Computed values

WMoO₆ (Pm), free-standing 2D crystal, 1 layer by PBE0@PBE (remark: doubtful) => ionization potential 10.33 eV
Pb₂O₃(010) slab (P2₁/c), 11.5 Å film by r²SCAN => ionization potential 5.26 eV
Ga₄P₂AsSb(112̄0) slab (R3m), 6.1 Å film by GGA-PBE => ionization potential 5.05 eV
BaZnO₂(101̄0) slab (P3₁21), 17.0 Å film by GGA-PBEsol => ionization potential 4.21 eV
cassiterite (SnO₂), (100) surface, 7.1 Å film by GGA-PBEsol => ionization potential 8.00 eV [observed: SnO2 (P42/mnm): ionisation energy = 8.6 eV]
In₅P₄Sb(112̄0) slab (R3m), 8.5 Å film by vdW-DF-cx => ionization potential 4.97 eV
BeHgZnTe₃(010) slab (Cm), 6.4 Å film by HSE06@PBE => ionization potential 5.66 eV
ScInO₃(112̄0) slab (R3c), 10.7 Å film by SCAN => ionization potential 6.78 eV